{"compound": "gaseous TeCl(NHMe)", "system": "name: chloro(methylamido)tellurium", "method": "B2GP-PLYP-D3(BJ)//ωB97X-D3(BJ)", "remark": "not checked against measurements", "vertical ionization energy [eV]": 8.38, "adiabatic ionization energy [eV]": 8.06, "vertical electron affinity [eV]": 0.12, "adiabatic electron affinity [eV]": 1.46, "anion vertical detachment energy [eV]": 2.92}